1. RbCuPu2S4 (space group No. 63): DFT-r2SCAN number of electrons in occupied 4p states per Rb atom 6.0, occupied Rb 4p band center relative to the valence band maximum -11.23 eV, number of electrons in occupied 3d states per Cu atom 9.7, occupied Cu 3d band center relative to the valence band maximum -2.35 eV, number of electrons in occupied 6d states per Pu atom 2.0, number of electrons in occupied 5f states per Pu atom 5.3
2. Li14MgSi4 (space group No. 122): r2SCAN shifted to the HSE06 gap ordinary index n_o at 589 nm (E ⊥ c) 4.20, c-axis refractive index at 589 nm 4.01
3. Pb2I3Br (space group No. 186): r2SCAN+rVV10 electric field gradient V_zz at Br -4.16 ×10²¹ V/m², EFG asymmetry (Br) 0.00, Br quadrupolar coupling constant C_Q (absolute value) 31.0 MHz, highest nuclear quadrupole resonance frequency of bromine 15.5 MHz
4. Rb2NiPd3F12 (space group C2): DFT-HSE06 calculated minimum direct energy gap 2.54 eV
5. Ra2CuO2Br (space group R-3m): r2SCAN+rVV10 shifted to the HSE06 gap ordinary index n_o at 589 nm (E ⊥ c) 1.93, c-axis refractive index at 589 nm 1.87
6. ZrS4Cl6 (space group P-1): r2SCAN+rVV10 formation enthalpy -1.1 eV atom⁻¹
7. LaRhIr2 (space group No. 166): DFT-r2SCAN 400–700 nm absorption cross section per volume of a sphere in water in the small-particle limit 12 μm²/μm³, 700–1350 nm absorption cross section per volume of a sphere in water in the small-particle limit 3.1 μm²/μm³
8. Sr2LaCu4O8 (space group No. 65): DFT-r2SCAN volume per atom 13 A^3/atom